Crystal & Space group & System & Method & Remark & Result \\
\hline
triclinic Cd$_2$GeSiAs$_4$ & P1 & - & PET-OMat-S (machine-learned potential) & - & Hill-averaged shear modulus G$_H$ 20.78 GPa; E$_{VRH}$ 54.82 GPa; ν$_{VRH}$ 0.319; longitudinal wave speed c$_L$ in a polycrystal 3.963 km/s; speed of sound (shear waves, polycrystal) 2.044 km/s; Debye temperature (elastic) 229.7 K \\
monoclinic Co$_4$Cu$_3$Al & Cm & - & EAM (force field) & - & Hill-averaged shear modulus G$_H$ 43.22 GPa; E$_{VRH}$ 114.7 GPa; ν$_{VRH}$ 0.326; longitudinal wave speed c$_L$ in a polycrystal 4.620 km/s; speed of sound (shear waves, polycrystal) 2.346 km/s; Debye temperature (elastic) 342.1 K \\
SrRh2O6 & P-31m & - & DFT (r2SCAN) & doubtful & Hill-averaged shear modulus G$_H$ 23.33 GPa; E$_{VRH}$ 65.08 GPa; elastic stiffness constant C$_{11}$ 170.4 GPa; elastic stiffness constant C$_{12}$ 143.7 GPa; elastic stiffness constant C$_{13}$ 67.67 GPa; elastic stiffness constant C$_{33}$ 105.3 GPa \\
CdHg2Zn2S5 & R3m & - & PET-OMAD-S (machine-learned potential) & - & Hill-averaged shear modulus G$_H$ 20.13 GPa; E$_{VRH}$ 54.61 GPa; elastic stiffness constant C$_{11}$ 86.02 GPa; elastic stiffness constant C$_{12}$ 49.04 GPa; elastic stiffness constant C$_{13}$ 46.52 GPa; elastic stiffness constant C$_{33}$ 118.5 GPa \\
rhombohedral LuCr$_2$AlO$_6$ & R3 & constrained to the ScCr$_2$AlO$_6$ lattice & DFT (r2SCAN) & - & Hill-averaged shear modulus G$_H$ 108.7 GPa; E$_{VRH}$ 285.2 GPa; elastic stiffness constant C$_{11}$ 408.8 GPa; elastic stiffness constant C$_{12}$ 212.7 GPa; elastic stiffness constant C$_{13}$ 176.6 GPa; elastic stiffness constant C$_{33}$ 338.5 GPa \\
trigonal PoSbBr & P3m1 & - & rev-vdW-DF2 & - & Hill-averaged shear modulus G$_H$ 15.01 GPa; E$_{VRH}$ 37.98 GPa; elastic stiffness constant C$_{11}$ 56.13 GPa; elastic stiffness constant C$_{12}$ 15.74 GPa; elastic stiffness constant C$_{13}$ 17.49 GPa \\
tetragonal ZnTiGa$_2$ & P4/mmm & - & PET-MAD-S 1.6 (machine-learned potential) & - & Hill-averaged shear modulus G$_H$ 49.33 GPa; E$_{VRH}$ 124.9 GPa; elastic stiffness constant C$_{11}$ 152.4 GPa; elastic stiffness constant C$_{12}$ 57.23 GPa; elastic stiffness constant C$_{13}$ 59.55 GPa; elastic stiffness constant C$_{33}$ 142.2 GPa \\
trigonal Hf$_2$Nb$_3$CrN$_6$ & P3m1 & - & MACE-MPA-0 (machine-learned potential) & - & Hill-averaged shear modulus G$_H$ 106.4 GPa; E$_{VRH}$ 283.5 GPa; elastic stiffness constant C$_{11}$ 413.8 GPa; elastic stiffness constant C$_{12}$ 200.2 GPa; elastic stiffness constant C$_{13}$ 232.8 GPa; elastic stiffness constant C$_{33}$ 374.9 GPa \\
trigonal RbZnCrF$_6$ & P312 & - & DFT-PBEsol & - & Hill-averaged shear modulus G$_H$ 15.41 GPa; E$_{VRH}$ 40.79 GPa; elastic stiffness constant C$_{11}$ 76.14 GPa; elastic stiffness constant C$_{12}$ 40.56 GPa; elastic stiffness constant C$_{13}$ 23.55 GPa; elastic stiffness constant C$_{33}$ 42.76 GPa \\
tetragonal Y$_2$CoPt$_3$Si$_4$ & P$\bar{4}$m2 & - & SevenNet-l3i5 (machine-learned potential) & - & Hill-averaged shear modulus G$_H$ 38.01 GPa; E$_{VRH}$ 105.2 GPa; elastic stiffness constant C$_{11}$ 188.8 GPa; elastic stiffness constant C$_{12}$ 113.0 GPa; elastic stiffness constant C$_{13}$ 140.5 GPa; elastic stiffness constant C$_{33}$ 207.9 GPa \\
orthorhombic Re$_5$Al & Cmmm & - & SevenNet-l3i5 (machine-learned potential) & - & Hill-averaged shear modulus G$_H$ 51.02 GPa; E$_{VRH}$ 144.8 GPa; ν$_{VRH}$ 0.419; longitudinal wave speed c$_L$ in a polycrystal 4.551 km/s; speed of sound (shear waves, polycrystal) 1.700 km/s; Debye temperature (elastic) 232.8 K \\
rhombohedral Ca$_4$SSe$_3$ & R$\bar{3}$m & - & DFT (r2SCAN) & - & Hill-averaged shear modulus G$_H$ 37.56 GPa; E$_{VRH}$ 91.51 GPa; elastic stiffness constant C$_{11}$ 101.7 GPa; elastic stiffness constant C$_{12}$ 27.29 GPa; elastic stiffness constant C$_{13}$ 33.55 GPa \\
CoAlF₆ & R3̄ & - & PET-OMat-S (machine-learned potential) & - & Hill-averaged shear modulus G$_H$ 39.26 GPa; E$_{VRH}$ 85.22 GPa; elastic stiffness constant C$_{11}$ 80.78 GPa; elastic stiffness constant C$_{12}$ -18.26 GPa; elastic stiffness constant C$_{13}$ 26.71 GPa; elastic stiffness constant C$_{33}$ 105.5 GPa \\
rhombohedral Au$_2$AlInO$_4$ & R$\bar{3}$m & - & DFT (r2SCAN) & - & Hill-averaged shear modulus G$_H$ 47.85 GPa; E$_{VRH}$ 130.6 GPa; elastic stiffness constant C$_{11}$ 215.2 GPa; elastic stiffness constant C$_{12}$ 99.98 GPa; elastic stiffness constant C$_{13}$ 115.7 GPa \\
trigonal P$_2$Se$_3$ & P$\bar{3}$m1 & constrained to the As$_2$Se$_3$ lattice & rev-vdW-DF2 & - & Hill-averaged shear modulus G$_H$ 13.74 GPa; E$_{VRH}$ 32.46 GPa; elastic stiffness constant C$_{11}$ 83.60 GPa; elastic stiffness constant C$_{12}$ 15.01 GPa; elastic stiffness constant C$_{13}$ 2.80 GPa; elastic stiffness constant C$_{33}$ 10.71 GPa \\
trigonal TiCo$_2$NiSi$_5$ & P3m1 & - & GFN1-xTB (tight binding) & - & Hill-averaged shear modulus G$_H$ 41.31 GPa; E$_{VRH}$ 109.3 GPa; elastic stiffness constant C$_{11}$ 180.0 GPa; elastic stiffness constant C$_{12}$ 71.29 GPa; elastic stiffness constant C$_{13}$ 63.29 GPa; elastic stiffness constant C$_{33}$ 169.5 GPa \\
AuSn2Sb3 & Cm & Cm order & PET-OMat-S (machine-learned potential) & - & Hill-averaged shear modulus G$_H$ 11.72 GPa; E$_{VRH}$ 32.06 GPa; highest Γ-point phonon frequency of the simulation cell 169.4 1/cm; E − E(Cc ordering) 7.063 meV per atom; ν$_{VRH}$ 0.367; longitudinal wave speed c$_L$ in a polycrystal 2.981 km/s \\
orthorhombic YSc$_3$In$_2$N$_6$ & Amm2 & - & PET-OMAD-S (machine-learned potential) & - & Hill-averaged shear modulus G$_H$ 114.1 GPa; E$_{VRH}$ 282.6 GPa; ν$_{VRH}$ 0.238; longitudinal wave speed c$_L$ in a polycrystal 7.383 km/s; speed of sound (shear waves, polycrystal) 4.328 km/s; Debye temperature (elastic) 620.4 K \\
Sr2Au6Sn & C2/m & - & PET-OMat-S (machine-learned potential) & - & Hill-averaged shear modulus G$_H$ 15.17 GPa; E$_{VRH}$ 42.16 GPa; ν$_{VRH}$ 0.390; longitudinal wave speed c$_L$ in a polycrystal 2.704 km/s; speed of sound (shear waves, polycrystal) 1.149 km/s; Debye temperature (elastic) 134.6 K \\
orthorhombic MgYNO & Pca2$_1$ & constrained to the MgLaNO lattice & DFT-PBEsol & - & Hill-averaged shear modulus G$_H$ 30.17 GPa; E$_{VRH}$ 73.73 GPa; ν$_{VRH}$ 0.222; longitudinal wave speed c$_L$ in a polycrystal 4.684 km/s; speed of sound (shear waves, polycrystal) 2.801 km/s \\
monoclinic Sr$_2$Bi$_2$O$_7$ & C2/m & - & DFT (r2SCAN) & - & Hill-averaged shear modulus G$_H$ 17.63 GPa; E$_{VRH}$ 48.70 GPa; ν$_{VRH}$ 0.381; longitudinal wave speed c$_L$ in a polycrystal 4.100 km/s; speed of sound (shear waves, polycrystal) 1.799 km/s \\
hexagonal MgS & P6$_3$mc & initial structure: P63mc & PET-OMAD-S (machine-learned potential) & - & Hill-averaged shear modulus G$_H$ 17.45 GPa; E$_{VRH}$ 47.39 GPa; elastic stiffness constant C$_{11}$ 80.90 GPa; elastic stiffness constant C$_{12}$ 47.64 GPa; elastic stiffness constant C$_{13}$ 38.84 GPa; elastic stiffness constant C$_{33}$ 89.02 GPa \\
monoclinic HfW$_3$C$_2$N$_2$ & C2/m & - & PET-OMat-S (machine-learned potential) & - & Hill-averaged shear modulus G$_H$ 178.6 GPa; E$_{VRH}$ 449.2 GPa; ν$_{VRH}$ 0.258; longitudinal wave speed c$_L$ in a polycrystal 6.084 km/s; speed of sound (shear waves, polycrystal) 3.477 km/s; Debye temperature (elastic) 517.4 K \\
cubic Hf$_3$Sn & Pm$\bar{3}$n & - & PET-MAD-S 1.6 (machine-learned potential) & - & Hill-averaged shear modulus G$_H$ 41.08 GPa; E$_{VRH}$ 108.7 GPa; elastic stiffness constant C$_{11}$ 192.8 GPa; elastic stiffness constant C$_{12}$ 57.45 GPa; elastic stiffness constant C$_{44}$ 29.06 GPa; ν$_{VRH}$ 0.323 \\
Hf4Fe3Rh & P4/mmm & - & MACE-MPA-0 (machine-learned potential) & - & Hill-averaged shear modulus G$_H$ 67.64 GPa; E$_{VRH}$ 175.8 GPa; elastic stiffness constant C$_{11}$ 242.5 GPa; elastic stiffness constant C$_{12}$ 90.10 GPa; elastic stiffness constant C$_{13}$ 105.1 GPa; elastic stiffness constant C$_{33}$ 232.1 GPa \\
Sn2Pb3Se3Te2 & R-3m & - & PET-MAD-S 1.6 (machine-learned potential) & - & Hill-averaged shear modulus G$_H$ 22.41 GPa; E$_{VRH}$ 57.43 GPa; elastic stiffness constant C$_{11}$ 71.79 GPa; elastic stiffness constant C$_{12}$ 23.93 GPa; elastic stiffness constant C$_{13}$ 34.90 GPa; elastic stiffness constant C$_{33}$ 63.41 GPa \\
orthorhombic Cs$_3$H$_2$F & Cmcm & - & SevenNet-0 (machine-learned potential) & - & Hill-averaged shear modulus G$_H$ 8.03 GPa; E$_{VRH}$ 18.85 GPa; highest Γ-point phonon frequency of the simulation cell 556.0 1/cm; E − E(I4/mmm ordering) 7.693 meV per atom; ν$_{VRH}$ 0.174; longitudinal wave speed c$_L$ in a polycrystal 2.375 km/s \\
trigonal B$_6$NP$_4$As & P3m1 & - & PET-MAD-S 1.6 (machine-learned potential) & - & Hill-averaged shear modulus G$_H$ 119.4 GPa; E$_{VRH}$ 290.9 GPa; elastic stiffness constant C$_{11}$ 325.0 GPa; elastic stiffness constant C$_{12}$ 134.5 GPa; elastic stiffness constant C$_{13}$ 37.43 GPa; elastic stiffness constant C$_{33}$ 484.4 GPa \\
Pb2SnS3 & Immm & started as Immm & DFT (LDA) & - & Hill-averaged shear modulus G$_H$ 37.42 GPa; E$_{VRH}$ 94.20 GPa; ν$_{VRH}$ 0.259; longitudinal wave speed c$_L$ in a polycrystal 3.980 km/s; speed of sound (shear waves, polycrystal) 2.271 km/s; Debye temperature (elastic) 260.5 K \\
MgCdS2 & P-4m2 & on the lattice of MgCdSe2 & DFT-PBEsol & - & Hill-averaged shear modulus G$_H$ 19.94 GPa; E$_{VRH}$ 49.28 GPa; elastic stiffness constant C$_{11}$ 62.69 GPa; elastic stiffness constant C$_{12}$ 9.11 GPa; elastic stiffness constant C$_{13}$ 22.34 GPa \\
YRu2AsP & I4mm & - & PET-OMat-S (machine-learned potential) & - & Hill-averaged shear modulus G$_H$ 72.85 GPa; E$_{VRH}$ 186.2 GPa; elastic stiffness constant C$_{11}$ 268.7 GPa; elastic stiffness constant C$_{12}$ 123.1 GPa; elastic stiffness constant C$_{13}$ 71.58 GPa; elastic stiffness constant C$_{33}$ 210.8 GPa \\
PtPd & Pmmn & - & EAM (force field) & - & Hill-averaged shear modulus G$_H$ 63.88 GPa; E$_{VRH}$ 177.4 GPa; ν$_{VRH}$ 0.389; longitudinal wave speed c$_L$ in a polycrystal 4.544 km/s; speed of sound (shear waves, polycrystal) 1.940 km/s; Debye temperature (elastic) 266.2 K \\